Computed values

1. monoclinic Na4NiRuO6 (C2): r2SCAN+U net magnetization 0.00 μB per atom